crystal & system & method & remark & result \\
\hline
Si(100)-(2×1), with one OH and one H on each dimer, and every OH on the same side of the row & reaction O-H* + SiH(NMe2)3 → O-SiH(NMe2)2* + HNMe2 (first ligand exchange), 1.18 nm² cell & HSE06-D3(BJ)//r²SCAN+rVV10 & its k-points omit Γ, so the gap may be too wide & slab LUMO energy relative to vacuum after the reaction step (any gaseous product removed) -2.80 eV \\
amorphous SiO$_{2}$ with 4.1 × 10¹⁴ F atoms/cm² & etch step (*O)SiF3 + CH3F(g) → *OCH3 + SiF4(g) (CH3F breaking the last Si-O back bond; once the site has reacted with 1 HF), Si site with initial Si-F bond lengths of 1.56, 1.57 and 1.57 Å and Si-O of 1.61 Å, cleavage of the 1.61 Å bond, 1.45 nm² surface cell & HSE06-D3(BJ)//r²SCAN+rVV10 & one edge is a state of the slab's back; one patch of a glass that a learned potential made; one site of one small amorphous model; the surface is metastable, as it has a lower form & lowest unoccupied energy level of the slab relative to vacuum after the reaction step and removal of any gaseous product -2.04 eV \\